First-principles data

AsH3 on the TiN(111) surface passivated by 1 ML of oxygen in the next nitrogen lattice sites, a third of it O-H groups and the rest bare O, molecular adsorbate, areal density 1.08 nm⁻² | r²SCAN+rVV10 (remark: not checked against measurements; an idealized termination) | ΔE_ads (negative means binding): -0.34 eV
C2H6 adsorbed on bare α-quartz SiO2(0001), closed by siloxane bridges, coverage 0.70 per nm², intact | ωB97M-V//r²SCAN+rVV10 (remark: not checked against measurements) | ΔE_ads (negative means binding): -0.21 eV
CO_ad on the Si termination of tetragonal MoSi2(112) already bearing O adatoms at an areal density of 12.1 nm⁻², slab cell with a surface area of 1.24 nm² | rev-vdW-DF2 (remark: this method missed its lab check on clean surfaces; the surface itself rearranges; the layer has a lower arrangement that the search missed; may include a further rebuilding of the surface) | binding energy to the surface (negative if bound): -0.87 eV | adsorption energy penalty vs. the clean surface (positive = weaker binding): -0.11 eV
SiHMe3 adsorbed on hydroxylated monoclinic HfO2(-111), with 2.3 terminal OH, 2.3 bridging OH and 2.3 H2O per nm², molecular adsorbate, areal density 0.76 nm⁻² | RPBE-D3//r²SCAN+rVV10 (remark: not checked against measurements) | ΔE_ads (negative means binding): -0.63 eV
C2H4 on NH2/NH-covered amorphous Si3N4 (4.3 and 4.3 per nm², respectively), molecular adsorbate, areal density 0.86 nm⁻² | ωB97M-V//r²SCAN+rVV10 (remark: not checked against measurements; one small patch, and a learned potential made the glass; the surface is metastable, as it has a lower form; at best metastable, as a reacted form is lower in r2SCAN+rVV10) | ΔE_ads (negative means binding): -0.36 eV
AlH2I adsorbed on Al/Rh-terminated RhAl(110) | rev-vdW-DF2 (remark: this method missed its lab check; a bond is so stretched that an adsorbate may be little more than its pieces; some starts fell apart, so it may be short-lived) | binding energy to the surface (negative if bound): -3.22 eV | E_form (ref. Al(s), HI(g), H2(g)): -3.27 eV
cyclo[CH2CH2CH2CHCH] adsorbed on N-terminated ε-TaN(10-11) | RPBE//rev-vdW-DF2 (remark: the same calculation in rev-vdW-DF2 missed its lab check) | binding energy to the surface (negative if bound): -0.71 eV | E_f (vs. CH4(g), H2(g)): 4.66 eV
Ta(NMe2)5 adsorbed on a free monolayer of WSe2, molecular adsorbate, areal density 0.66 nm⁻² | HSE06-D3//r²SCAN+rVV10 (remark: not checked against measurements) | ΔE_ads (negative means binding): -1.22 eV
CF4 on bare, buckled-dimer Si0.5Ge0.5(100) with p(2×2) periodicity, molecular adsorbate, areal density 0.82 nm⁻² | ωB97M-V//r²SCAN+rVV10 (remark: the same calculation in r2SCAN+rVV10 missed its lab check; one random arrangement of the alloy) | ΔE_ads (negative means binding): -0.25 eV
AlHMe2 adsorbed on bare Si(100), with buckled dimers (p(2×2)), molecular adsorbate, areal density 0.85 nm⁻² | ωB97M-V//r²SCAN+rVV10 (remark: the same calculation in r2SCAN+rVV10 missed its lab check; counts from the monomer, though the vapour can be largely dimers; at best metastable, as a reacted form is lower in r2SCAN+rVV10) | ΔE_ads (negative means binding): -1.35 eV
NbCl5-adsorbed hydroxylated m-ZrO2 (-111) surface, 4.5 bridging OH groups/nm², molecular adsorbate, areal density 0.75 nm⁻² | r²SCAN+rVV10 (remark: not checked against measurements; a bond of the surface opens) | ΔE_ads (negative means binding): -2.90 eV
ZrCl4/Ge(100)-p(2×2), clean surface with buckled dimers, molecular adsorbate, areal density 0.78 nm⁻² | HSE06-D3//r²SCAN+rVV10 (remark: the same calculation in r2SCAN+rVV10 missed its lab check) | ΔE_ads (negative means binding): -1.49 eV